First-principles data

formula & system & functional & remark & result \\
\hline
vacant As site close to the coherent, pseudomorphic In$_{0.5}$Ga$_{0.5}$P/GaAs(001) interface & depth 2.1 Å in GaAs from interface 1, 4 Ga nearest neighbours & r²SCAN & one site in one model; a metastable level in HSE06; the defect moves or rebonds away from this site; includes a wider rearrangement of the stack; not converged with the cell's size; the same calculation in HSE06 missed its lab check & -2/-3 trap level above the GaAs valence band edge 0.56 eV \\
Ga_As near the interface of Al$_2$O$_3$ on GaAs(001) with As termination & 1.5 Å into the GaAs from interface 2, the lower As-terminated (001) face of GaAs against Al2O3, at a site bonded to 1 Al + 1 As + 2 Ga & HSE06 & one site in one model; a metastable level; includes a wider rearrangement of the stack; not converged with the cell's size; this method missed its lab check & +2/+1 trap level above the GaAs valence band edge 0.35 eV; distance below the GaAs CBM of the Fermi level at which charge states +2 and +1 have equal formation energy 0.89 eV; (+2/+1) charge transition level above the VBM of amorphous Al$_2$O$_3$ 4.00 eV; E$_C$ − E$_t$ (+2/+1, a-Al$_2$O$_3$) 1.43 eV; +1/0 trap level above the GaAs valence band edge 0.34 eV; distance below the GaAs CBM of the Fermi level at which charge states +1 and 0 have equal formation energy 0.91 eV \\
interstitial H near the interface of HfO2 on GaAs(110) & 1.7 Å into the amorphous HfO2 from interface 2, the lower (110) face of GaAs against HfO2, bonded to 1 O at charge +1, bonded to 1 Ga + 1 Hf at charge -1 & HSE06 & one site in one model; its depth differs with its charge; this method missed its lab check & +1/-1 trap level above the GaAs valence band edge 0.89 eV; distance below the GaAs CBM of the Fermi level at which charge states +1 and -1 have equal formation energy 0.36 eV; (+1/-1) charge transition level above the VBM of amorphous HfO$_2$ 4.01 eV; E$_C$ − E$_t$ (+1/-1, a-HfO$_2$) 1.54 eV \\
vacant As site close to the coherent, pseudomorphic Al$_{0.25}$Ga$_{0.75}$As/GaAs(001) interface & at a depth of 2.1 Å in the Al$_{0.25}$Ga$_{0.75}$As from interface 1, with 1 Al + 3 Ga as nearest neighbors & TASK & one site in one model; a metastable level in HSE06; the same calculation in HSE06 missed its lab check & +1/0 trap level above the GaAs valence band edge 0.60 eV \\